Computed values

According to GGA-PBEsol, Co2GeV [I4/mmm, #139] has an elastic stiffness c13 of 211.3 GPa, an elastic stiffness c33 of 249.6 GPa, an elastic stiffness c44 of 128.7 GPa, a largest atomic spin magnetic moment of 1.010 μB, a Poisson's ratio (Voigt–Reuss–Hill average) of 0.372 and a longitudinal sound velocity vl (polycrystalline) of 5.931 km s⁻¹.
According to GGA-PBEsol, Cu2I4Zn [I-42m, #121] has an elastic stiffness c13 of 19.11 GPa, an elastic stiffness c33 of 34.43 GPa, an elastic stiffness c44 of 18.08 GPa, a Poisson's ratio (Voigt–Reuss–Hill average) of 0.273, a longitudinal sound velocity vl (polycrystalline) of 2.720 km s⁻¹ and a polycrystalline shear wave velocity of 1.520 km s⁻¹.
According to GGA-PBEsol, Fe4Rh5Zn [P4/mmm, #123] has an elastic stiffness c13 of 181.6 GPa, an elastic stiffness c33 of 300.1 GPa, an elastic stiffness c44 of 126.4 GPa, a largest atomic spin magnetic moment of 3.209 μB, a Poisson's ratio (Voigt–Reuss–Hill average) of 0.316 and a longitudinal sound velocity vl (polycrystalline) of 5.816 km s⁻¹.
At the GGA-PBEsol level, CdMg2O4Zn [I-42m, #121] shows an elastic stiffness c13 of 109.8 GPa, an elastic stiffness c33 of 132.5 GPa, an elastic stiffness c44 of 59.33 GPa, a Poisson's ratio (Voigt–Reuss–Hill average) of 0.367, a longitudinal sound velocity vl (polycrystalline) of 5.964 km s⁻¹ and a polycrystalline shear wave velocity of 2.732 km s⁻¹.